First-principles data

Calculations on the nitrogen–vacancy complex (NP–VP) in zinc-blende InP (F4̄3m) (charge 0, spin 1/2, about C1 symmetry, nucleus: P with 4 In at 2.54 to 2.64 Å, 2.64 Å from the atom with the most spin, mean of 2 alike) with HSE06 (remark: this charge is never the stable one) yield a N↑ − N↓ in the atom's Voronoi cell of 0.068 electrons, a local s-channel spin population (PAW-sphere projection) of 0.009 electrons, a l = 1 component of the spin population in the atom's PAW sphere of 0.031 electrons and a Nd↑ − Nd↓ in the atom's PAW sphere of 0.001 electrons.
Calculations on palladium substituting for zirconium (PdZr) in m-ZrO₂ (charge -3, spin 1/2, about C1 symmetry, nucleus: O with 3 Zr at 2.12 to 2.17 Å and 1 Pd at 2.26 Å, 2.26 Å from the atom with the most spin) with r²SCAN on HSE06 geometries yield a N↑ − N↓ in the atom's Voronoi cell of 0.076 electrons.
With r²SCAN on HSE06 geometries, we obtain for the nitrogen–phosphorus complex (NO–PSi) in Hf1 O4 Si1 (I4₁/amd) (charge -1, spin 1/2, about C1 symmetry, nucleus: O with 1 Si at 1.61 Å and 2 Hf at 2.17 to 2.18 Å, 2.17 Å from the atom with the most spin) (remark: this charge is never the stable one) a N↑ − N↓ in the atom's Voronoi cell of 0.034 electrons.
Calculations on the hafnium–vacancy complex (HfLa–VO) in hexagonal La₂O₃ (P3̄m1) (charge 0, spin 1/2, on the O site with 4 La at a mean 2.39 Å, about Cs symmetry, nucleus: La with 7 O at 2.37 to 2.88 Å, 3.75 Å from the atom with the most spin, mean of 2 alike) with DD-PBE0 on HSE06 geometries (remark: this charge is never the stable one) yield a N↑ − N↓ in the atom's Voronoi cell of 0.038 electrons.